Simulation summary

formula & case & method & remark & result \\
\hline
the reaction Mo((CH3)3CN)2(N(CH3)2)2* → Mo((CH3)3CN)(N(CH3)2)2* + (CH3)3CN* on Mo(110) precovered with 24.0 B per nm² & 1.75 nm² cell & harmonic transition-state theory on rev-vdW-DF2 & this method missed its lab check on clean surfaces' barriers; the saddle has no imaginary mode on a rigid slab; the surface itself rearranges; the search may have missed a lower arrangement of the layer; DFT didn't follow the whole path; may be too fast, as any rise to the separated fragments isn't counted & log10 of the forward rate constant in s⁻¹ (200 °C) 0.7; log10 of the forward rate constant in s⁻¹ (300 °C) 3.0; log10 of the forward rate constant in s⁻¹ (400 °C) 4.6; log10 of the reaction probability per collision from the gas (300 °C) 0.0 \\
dissociation of adsorbed BH3 into adsorbed BH2 and H on Cl-precovered Ir(111) (7.8 Cl atoms per nm²) & 1.03 nm² cell & harmonic transition-state theory on rev-vdW-DF2 & this method missed its lab check on clean surfaces' barriers; the layer rearranges into a higher form than its reference, and a lower one may exist; the search may have missed a lower arrangement of the layer; the saddle is mainly another motion than the bond's breaking; further bonds break past the saddle & log10 of the forward rate constant in s⁻¹ (200 °C) 11.5; log10 of the forward rate constant in s⁻¹ (300 °C) 11.8; log10 of the forward rate constant in s⁻¹ (400 °C) 12.0 \\
bare β-Si3N4(0001) & reaction SiH3* → SiH2* + H* (further dissociation; following SiH3(NiPr2) → SiH3* + NiPr2*; the grafted Si is bonded to one N of the surface), 1.50 nm² cell & r²SCAN+rVV10 & not checked against measurements & reaction energy 0.39 eV; reaction energy (to the product, at the best site found) -1.01 eV \\
arsenic dangling bond with two Ga back-bond neighbors near the interface between Al2O3 and As-terminated GaAs(001) & 0.7 Å into the GaAs from interface 1, the upper As-terminated (001) face of GaAs against Al2O3, total charge 0, reaction: As-H → H in one of that atom's back bonds & HISS & one path at one site in one model; the bonds that change differ from those named; not checked against measurements & forward barrier 1.71 eV \\
wurtzite AlN & Au(Al) center, net spin 2 μB at charge +2 and 3 μB at charge +1 & r²SCAN & one charge would lose its carrier to a band & mass-weighted displacement ΔQ between the charge states (+2/+1) 2.58 amu^½ Å; largest displacement of an atom between the charge states (+2/+1) 0.20 Å \\
Ru(0001), with a full layer of H in fcc hollows & C atom (bonded to 2 F, and to 2 Ru of the surface) of intact adsorbed CF2, coverage 0.99 per nm² & RPBE ΔSCF on r²SCAN+rVV10 geometries & not checked against measurements; at best metastable, as a reacted form is lower; a bond of the surface opens & core-level C 1s binding-energy shift (relative to C bonded to 2 F in gaseous CF2, after adding the adsorbate-free surface's work function) -5.99 eV \\
cubic diamond (C) & Al(C)–V(C) complex, charge +1, atom: C with 4 C at 1.51 to 1.55 Å, 2.7 Å from the defect & PBEsol ΔSCF on r²SCAN geometries & such values missed their lab check; one k-point can split like atoms by about 0.3 eV; less sure, as charge may have moved towards the hole & core-level C 1s binding-energy shift (relative to the perfect crystal) 0.54 eV \\
TS1 for Zr-O cleavage of Zr(OH)3-OZr(OH)3 (ZrO2 cluster model) by aqueous F⁻ & 1 further explicit water, etchant at 1 mol/L, a path on which the metal first binds the new group; at this point: Zr-F forms & ωB97M-V/SMD//B3LYP-D4 & - & Zr-O Wiberg bond order (bond to the leaving group) 0.93; intrinsic atomic orbital charge on the central Zr 1.79 e; intrinsic atomic orbital charge on the leaving O -0.86 e; Zr-F Wiberg bond order (forming bond) 0.06 \\
Si_2O≡Si dangling bond near the Si(001)/HfO2 interface & 0.6 Å into the Si from interface 2, the lower (001) face of Si against HfO2, total charge 0, reaction: Si• + H2 → Si-H + H & LC-ωPBE & one path at one site in one model; the same calculation in HSE06 missed its lab check & reaction energy from separated reactants to separated products 0.83 eV \\
Pca2_1 Hf0.5Zr0.5O2(111) ferroelectric capacitor with Rh(111) electrodes under short-circuit boundary conditions & 6 cation planes thick, ordered alloy, fcc Rh strained to fit the film, abrupt single-domain model, polarization counted from cubic fluorite, with 1/2 O removed and 1/2 F added for each outermost cation at its top interface, polarized toward the top interface & r²SCAN+rVV10 & not checked against measurements & shift of the top interface's electron barrier from the stoichiometric interface's -0.16 eV \\
(11-20)-oriented α-AlF3 & reaction Al* + 3 F* + 3 SiI4(g) → Al vacancy + AlI3(g) + 3 SiFI3(g) at a top Al atom (originally bonded to 5 F), 1.39 nm² cell & HSE06-D3(BJ)//r²SCAN+rVV10 & r2SCAN+rVV10 missed its lab check on which materials etch & overall reaction energy per atom removed 3.35 eV \\
V_O in a-In-Ga-O (In:Ga = 2:1) & 180-atom sample no. 4 & HISS + transition-state theory with r²SCAN prefactors & a learned potential made the glass; not checked against measurements; the highest saddle's energy is only estimated & log10 of the defect's diffusivity in cm²/s (charge +2, at 100 °C) -21.7; log10 of the defect's diffusivity in cm²/s (charge +2, at 200 °C) -17.7; log10 of the defect's diffusivity in cm²/s (charge +2, at 300 °C) -15.0; log10 of the defect's diffusivity in cm²/s (charge +2, at 400 °C) -13.1 \\